r2SCAN+rVV10 with HSE06 band edges gives Ba on Y's site in BaYCuTe3 (space group Cmcm) (in the growth that favours it most) a formation energy with Fermi level in mid gap of 0.87 eV. r2SCAN with HSE06 band edges predicts that the N(O) defect in MgSn(BO3)2 (space group R-3) (under the most favorable growth conditions for the defect) has a formation energy with Fermi level in mid gap of 2.84 eV. r2SCAN with HSE06 band edges gives O on S's site in 4H-ZnS (space group P63mc) (site 2b at 1/3 2/3 0.44, in the growth that favours it most) a formation energy with Fermi level in mid gap of 0.61 eV. r2SCAN+rVV10 with HSE06 band edges predicts that the Va(H) defect in pentacene (space group P2_1) (2a position, fractional coordinates 0.28, 0.11, 0.93, equilibrated with the crystal's decomposition phases) has a formation energy with Fermi level in mid gap of 2.29 eV. r2SCAN+rVV10 with HSE06 band edges predicts that the In(i) defect in In2AlSb3 (space group I-4m2) (under the most favorable growth conditions for the defect) has a formation energy with Fermi level in mid gap of 1.89 eV. r2SCAN with HSE06 band edges gives a substitutional Mg impurity at the Sm site in beta-RbSmMo2O8 (defect formation energy minimized over growth conditions) a formation energy with Fermi level in mid gap of 0.77 eV. r2SCAN with HSE06 band edges gives the C(Si) defect in 10H-carborundum (space group P3m1) (1c site (2/3, 1/3, 0.9), most favorable growth conditions for the defect) a formation energy with Fermi level in mid gap of 3.35 eV. r2SCAN with HSE06 band edges predicts that Sb on Sn's site in BaCu2SnS4 (space group P3121) (in the growth that favours it most) has a formation energy with Fermi level in mid gap of 0.76 eV. r2SCAN with HSE06 band edges gives the Si(Al) defect in AlSnSbO6 (space group P-31c) (under the most favorable growth conditions for the defect) (remark: further charges may be stable) a formation energy with Fermi level in mid gap of -0.20 eV. r2SCAN+rVV10 with HSE06 band edges predicts that Zn on Cd's site in CdZnTe2 (space group P-4m2) (in the growth that favours it most) has a formation energy with Fermi level in mid gap of 0.01 eV. r2SCAN with HSE06 band edges gives the O(Se) defect in silver hexaselenohypodiphosphate (space group P2_12_12_1) (4a site (0.24, 0.2, 0.79), most favorable growth conditions for the defect) a formation energy with Fermi level in mid gap of 0.80 eV. r2SCAN with HSE06 band edges gives interstitial Ta in diamond-cubic Ge (space group Fd-3m) (in the growth that favours it most) a formation energy with Fermi level in mid gap of 4.83 eV. r2SCAN with HSE06 band edges predicts that the Fe(Ge) defect in zinc blende Ge0.5Si0.5 (under the most favorable growth conditions for the defect) (remark: further charges may be stable) has a formation energy with Fermi level in mid gap of 3.05 eV. r2SCAN with HSE06 band edges predicts that P on Si's site in BaRh2Si9 (space group C2/c) (site 4e at 0 0.75 0.25, in the growth that favours it most) (remark: further charges may be stable) has a formation energy with Fermi level in mid gap of 0.66 eV. r2SCAN+rVV10 with HSE06 band edges gives the Va(Te) defect in GST-124 (space group R3m) (3a site (0, 0, 0.11), most favorable growth conditions for the defect) (remark: further charges may be stable) a formation energy with Fermi level in mid gap of 1.09 eV. r2SCAN+rVV10 with HSE06 band edges gives the Va(Ca) defect in Ca4As3 (space group Pbam) (Wyckoff 8i, x = 0.09, y = 0.74, z = 0.27, growth conditions giving the defect its lowest formation energy) (remark: further charges may be stable) a formation energy with Fermi level in mid gap of 1.63 eV.